Computed values

La$_{0.9}$Ga$_{0.1}$O$_{1.5}$ on a SiGe substrate / dielectric-dependent PBE0 (remark: a learned potential made the glass; this method failed its lab check) / calculated insulator gap: 5.210 eV
1L-MoSSe (Se side down)/Mo (110) / r2SCAN+rVV10 / unrelaxed work of separation: 1.591 J/m² / spacing: 2.494 Å / work function of the contact: 4.674 eV / change of vacuum level on adding the sheet: 0.498 eV